Computed values

When an H atom (of a hydroxyl; nearest O at 0.971 and 1.84 Å; its O has Zn at 1.94 Å (which has 5 O), In at 2.41 Å (5 O)) at interstitial H (charge -1; as a hydroxyl; nearest metals Zn at 2.3 Å, Ga at 2.3 Å, In at 2.5 Å, Ga at 2.8 Å and In at 2.8 Å) in amorphous InGaZnO4 quenched at 3 K/ps is calculated with LAK on r²SCAN geometries (remark: such values missed their lab check, which had only other elements; a learned potential made the glass; it may ionize in a larger cell; metals trap two of the electrons, and in HSE06 such forms are almost never as stable as charge +1), the ²H C_Q is 0.276 MHz and the quadrupole asymmetry parameter η is 0.03.